Experimentally, BiF3 (phase not stated) has a density of 8.3 g/cm³ and a cohesive energy of 3.47 eV per atom (heats of formation). When bismuth trifluoride in R-3c is calculated with r2SCAN, the mass per unit volume is 4.78 g/cm3, the energy relative to the most stable decomposition products is 110 meV per atom and the cohesive energy is 3.71 eV/atom.
We ran r2SCAN on Ni3Ge in P63/mmc and found that its mass per unit volume is 9.37 g/cm3, its cohesive energy is 4.66 eV/atom and its DOS at EF is 0.544 per eV per atom.
We ran r2SCAN on Zr3Zn in Pm-3n and found that its mass per unit volume is 6.82 g/cm3, its energy relative to the most stable decomposition products is 36 meV per atom, its cohesive energy is 4.75 eV/atom and its DOS at EF is 0.93 per eV per atom.
We ran r2SCAN on Ba2BiHgO6 in R-3 and found that its mass per unit volume is 8.23 g/cm3, its cohesive energy is 4.04 eV/atom and its DOS at EF is 0.229 per eV per atom.
We ran r2SCAN+rVV10 on HgZn2Al2 in Immm and found that its mass per unit volume is 7.70 g/cm3, its energy relative to the most stable decomposition products is 104 meV per atom, its cohesive energy is 2.22 eV/atom and its DOS at EF is 0.30 per eV per atom.
When RbKBaYSe3I in P21/m is calculated with r2SCAN, the mass per unit volume is 4.22 g/cm3, the energy relative to the most stable decomposition products is 82 meV per atom and the cohesive energy is 4.05 eV/atom.
We ran r2SCAN+rVV10 on InSiSe3 in C2/m and found that its mass per unit volume is 3.84 g/cm3, its energy relative to the most stable decomposition products is 148 meV per atom and its cohesive energy is 3.58 eV/atom.
When CaTe2 in Pa-3 is calculated with r2SCAN, the mass per unit volume is 4.51 g/cm3, the energy relative to the most stable decomposition products is 71 meV per atom and the cohesive energy is 3.42 eV/atom.
When Ni9O10 in P-1 is calculated with r2SCAN+U, the mass per unit volume is 6.39 g/cm3 and the energy relative to the most stable decomposition products is 42 meV per atom.
When Bi2Sb2Te3 in R-3m is calculated with r2SCAN+D4, the mass per unit volume is 7.36 g/cm3, the energy relative to the most stable decomposition products is 98 meV per atom and the DOS at EF is 0.034 per eV per atom.
We ran r2SCAN on Nb7O12F9 in R-3 and found that its mass per unit volume is 3.91 g/cm3, its energy relative to the most stable decomposition products is -3 meV per atom, its cohesive energy is 6.23 eV/atom and its DOS at EF is 0.19 per eV per atom.
We ran r2SCAN on YNbRu4Sn2 in P4/mmm and found that its mass per unit volume is 10.17 g/cm3, its cohesive energy is 5.73 eV/atom and its DOS at EF is 0.014 per eV per atom.